Computed values

Task: estimate the RPBE ΔSCF on r²SCAN+rVV10 geometries result for a surface Ru atom (bonded to 2 H and 9 Ru, and to O of the adsorbate; level with the adsorbate-free surface's top heavy atom; one of 3 alike) beside reacted CF3COOH (turned into C2H2F3O2 (with H from the slab, on Ru)) on Ru(0001) with 1 ML of H in fcc sites (coverage 0.99 per nm²) (remark: its lab check passed, but had no case like this; other products may be lower).
Answer: EB(Ru 3d5/2) (EF = 0, calibrated to one experimental line) 279.95 eV and Ru 3d5/2 binding energy shift relative to the substrate peak -0.05 eV

Q: What does RPBE ΔSCF on r²SCAN+rVV10 geometries give for a surface Ru atom (bonded to 6 Al and 4 Ru, and to Zn of the adsorbate; 0.1 Å above the adsorbate-free surface's top heavy atom; one of 2 alike) beside intact adsorbed ZnMe2 on bare RuAl(110) (coverage 1.00 per nm²) (remark: its lab check passed, but had no case like this; its calibration, in a metal, may not carry over; at best metastable, as a reacted form is lower)?
A: The EB(Ru 3d5/2) (EF = 0, calibrated to one experimental line) is 278.81 eV.